First-principles data

formula & symmetry & case & functional & remark & result \\
\hline
2H-molybdenum ditelluride & - & +0.75% uniaxial strain along [1-100] & r2SCAN+rVV10 & - & strain energy per atom 0.484 meV/atom; uniaxial stress (+ tensile, − compressive) 0.872 GPa \\
HfMoSn$_2$S$_8$ (hafnium molybdenum tin sulfide) & No. 12 & +0.75% biaxial strain in the (010) plane & optB88-vdW & - & electronic DOS in a window of about ±0.4 eV centered on the Fermi energy 0.465 states/eV per atom; strain energy per atom 0.652 meV/atom; average of the two in-plane principal stresses (tension taken as positive) 0.617 GPa \\
YPd$_2$Al$_3$ intermetallic & No. 191 & - & DFT (PBEsol) & - & softest optical mode frequency at q = 0 (negative if unstable) 112.3 cm^-1 \\
B$_4$AsP$_3$ & No. 8 & - & r2SCAN meta-GGA & - & hole effective mass (harmonic mean over directions) 0.332 m_e; G$_H$ 164.9 GPa; modulus of elasticity (Hill average) 370.2 GPa; Γ-point frequency of the computational cell's topmost phonon branch 792.8 cm^-1; BP–BAs mixing energy (P63mc endmembers as reference) 13.67 meV/atom; Poisson's ratio (Voigt–Reuss–Hill average) 0.122 \\
ZrPtSTe$_3$ & No. 6 & - & DFT-LDA & - & electronic DOS in a window of about ±0.4 eV centered on the Fermi energy 0.281 states/eV per atom \\
Ba$_2$CrSbO$_6$ & No. 225 & +1.5% biaxial strain in the (111) plane, other dimensions held & DFT (PBEsol) & - & magnetization M 0.30 Bohr magnetons per atom \\
NiAl2S4 & C2/m & on the lattice of NiGa2S4 & HSE12 & - & calculated band-gap energy 2.86 eV \\
Mn$_3$Pb intermetallic & No. 221 & - & HSE06 hybrid DFT & not the ground state & formation energy from the elements 0.14 eV atom⁻¹ \\